DFT results

## ordered Ga2Te0.75Se0.25 (No. 38)
DFT (PBEsol) results
lowest optical phonon at the zone centre (negative if imaginary): -53.07 cm⁻¹

## YCrPt6 (No. 123)
DFT (PBEsol) results
lowest optical phonon at the zone centre (negative if imaginary): 82.74 cm⁻¹

## Ca2Rh (No. 139)
HSE06 hybrid DFT results
lowest optical phonon at the zone centre (negative if imaginary): 101.2 cm⁻¹

## Pt10PbSi (No. 47)
DFT (PBEsol) results
lowest optical phonon at the zone centre (negative if imaginary): 38.86 cm⁻¹

## ZrPd3Si5 (No. 44)
MACE-MPA-0 (machine-learned potential) results
lowest optical phonon at the zone centre (negative if imaginary): 42.52 cm⁻¹

## MgZn7S5Se3 (No. 156)
SevenNet-0 (machine-learned potential) results
lowest optical phonon at the zone centre (negative if imaginary): 27.53 cm⁻¹

## Hf2Ti2BiSb (No. 107)
HSE06 hybrid DFT results
lowest optical phonon at the zone centre (negative if imaginary): 68.26 cm⁻¹

## Mo4IrCoSi2 (No. 115)
DFT (PBEsol) results
lowest optical phonon at the zone centre (negative if imaginary): 58.97 cm⁻¹

## Na3K3Zn2NiO6 (P31m)
PET-OMat-S (machine-learned potential) results
lowest optical phonon at the zone centre (negative if imaginary): -110.4 cm⁻¹

## Pb4SnS3Se2 (No. 139)
N12 results
lowest optical phonon at the zone centre (negative if imaginary): -99.95 cm⁻¹

## Au2CdTe2 (No. 11)
PET-OMat-S (machine-learned potential) results
lowest optical phonon at the zone centre (negative if imaginary): -42.96 cm⁻¹

## Zn4Ag4Bi3Sb (No. 107)
DFT (PBEsol) results
lowest optical phonon at the zone centre (negative if imaginary): 37.60 cm⁻¹

## Ba2ScBiO6 (No. 225)
MACE-MPA-0 (machine-learned potential) results
lowest optical phonon at the zone centre (negative if imaginary): -61.78 cm⁻¹

## KHf2Cl6 (P-31m)
DFT-LDA results
lowest optical phonon at the zone centre (negative if imaginary): -103.7 cm⁻¹

## CrRu2Rh6 (No. 12)
SevenNet-0 (machine-learned potential) results
lowest optical phonon at the zone centre (negative if imaginary): 69.56 cm⁻¹

## TiAlS3 (No. 62)
SevenNet-0 (machine-learned potential) results
lowest optical phonon at the zone centre (negative if imaginary): -62.80 cm⁻¹

## MgZnSSe (No. 6), under biaxial strain of +0.8% in the (001) plane
DFT (PBEsol) results
lowest optical phonon at the zone centre (negative if imaginary): 60.43 cm⁻¹
mean electronic relative permittivity: 5.502
long-wavelength refractive index (mean over directions): 2.346

## Li2CdSiTe4 (No. 121)
DFT (PBEsol) results
lowest optical phonon at the zone centre (negative if imaginary): 37.63 cm⁻¹

## MnAu6Zn (No. 12)
MACE-MPA-0 (machine-learned potential) results
lowest optical phonon at the zone centre (negative if imaginary): 35.28 cm⁻¹

## C6H8N2O2 (P21/c), at 6 GPa
r2SCAN+D3(BJ) results
lowest optical phonon at the zone centre (negative if imaginary): 82.11 cm⁻¹

## Hf2Ti2SnS10 (No. 12)
PET-MAD-S 1.6+D3(BJ) (machine-learned potential) results
lowest optical phonon at the zone centre (negative if imaginary): 47.54 cm⁻¹

## CaHfN2O8 (No. 147)
MACE-MPA-0 (machine-learned potential) results
lowest optical phonon at the zone centre (negative if imaginary): -90.54 cm⁻¹

## In5BNAs5 (Cm)
PET-OMat-S (machine-learned potential) results
lowest optical phonon at the zone centre (negative if imaginary): -68.54 cm⁻¹

## Sr5Ag (No. 123)
HSE06 hybrid DFT results
lowest optical phonon at the zone centre (negative if imaginary): 33.36 cm⁻¹